tetragonal GaAl4As5 [I-4m2], (100) surface, 6.0 Å thick by vdW-DF3-opt2 (remark: doubtful: it includes the strain energy of another functional's geometry) => surface energy per unit area 0.91 J m-2
monoclinic RbInP [C2/m], (010) surface, 8.3 Å thick by optB88-vdW (remark: doubtful: it includes the strain energy of another functional's geometry) => surface energy per unit area 0.58 J m-2
hexagonal Pt2Te [P63/mmc], (0001) surface, 4.3 Å thick by rVV10 => surface energy per unit area 2.04 J m-2
hexagonal TiTaAl [P63/mmc], (10-10) surface, 3.9 Å thick by PET-OMat-S (machine-learned potential) => surface energy per unit area 2.16 J m-2
monoclinic Ag2GeS3 [P21/c], (010) surface, 9.7 Å thick by GGA-PBEsol => surface energy per unit area 0.22 J m-2
orthorhombic SrPtIn4 [Cmcm], (110) surface, 13.2 Å thick by PET-OMat-S (machine-learned potential) => surface energy per unit area 0.61 J m-2
rhombohedral Rh3Co4 [R-3m], (11-20) surface, 3.9 Å thick by GAM (remark: doubtful: it includes the strain energy of another functional's geometry) => surface energy per unit area 2.26 J m-2
trigonal TiVMo2N4 [P3m1], (11-20) surface, 7.0 Å thick by r²SCAN => surface energy per unit area 2.57 J m-2
cubic NbCo2Cu [Fm-3m], (110) surface, 6.1 Å thick by PET-OMat-S (machine-learned potential) => surface energy per unit area 2.18 J m-2
rhombohedral In4PAs3 [R-3m], (11-20) surface, 9.9 Å thick by MACE-MPA-0 (machine-learned potential) => surface energy per unit area 0.47 J m-2
monoclinic Ga2BP3 [Cm], (010) surface, 5.4 Å thick by HSE (remark: doubtful: it includes the strain energy of another functional's geometry) => surface energy per unit area 0.98 J m-2
trigonal Mg2Pd3Sn [P-3m1], (11-20) surface, 11.3 Å thick by HSE (remark: doubtful: it includes the strain energy of another functional's geometry) => surface energy per unit area 1.04 J m-2
tetragonal Rh5Pt [P4/mmm], (110) surface, 7.6 Å thick by optB86b-vdW (remark: doubtful: it includes the strain energy of another functional's geometry) => surface energy per unit area 2.80 J m-2
monoclinic MnZnF4 [P21/c], (010) surface, 9.6 Å thick by MACE-MPA-0 (machine-learned potential) (remark: not the ground state) => surface energy per unit area 0.46 J m-2
tetragonal BaPt4Al4 [I4/m], (001) surface, 9.2 Å thick by r2SCAN+SOC => surface energy per unit area 1.23 J m-2
tetragonal Ba2SrIn [I-4], (100) surface, 14.1 Å thick by r²SCAN (remark: doubtful: it includes the strain energy of another functional's geometry) => surface energy per unit area 0.37 J m-2
monoclinic Zn3SSe2 [Cc], (010) surface, 17.6 Å thick by HSE => surface energy per unit area 0.41 J m-2
monoclinic CoGe2 [C2/m], (100) surface, 14.4 Å thick by HSE (remark: doubtful: it includes the strain energy of another functional's geometry) => surface energy per unit area 1.18 J m-2
hexagonal AuZn5 [P-62m], (10-10) surface, 16.5 Å thick by PET-OMat-S (machine-learned potential) => surface energy per unit area 0.75 J m-2
trigonal PtCu4Ga [P-3m1], (11-20) surface, 6.2 Å thick by SG4 (remark: doubtful: it includes the strain energy of another functional's geometry) => surface energy per unit area 1.57 J m-2
monoclinic Cs2PaF7 [C2/c], (001) surface, 7.0 Å thick by GGA-PBEsol => surface energy per unit area 0.14 J m-2
cubic MgAgP [F-43m], (110) surface, 10.7 Å thick by r²SCAN => surface energy per unit area 0.78 J m-2
tetragonal Ti4MoNi [P4/mmm], (110) surface, 6.6 Å thick by SevenNet-0 (machine-learned potential) => surface energy per unit area 2.09 J m-2
rhombohedral Ti3AgS6 [R-3], (11-20) surface, 5.8 Å thick by HSE (remark: doubtful: it includes the strain energy of another functional's geometry) => surface energy per unit area 0.51 J m-2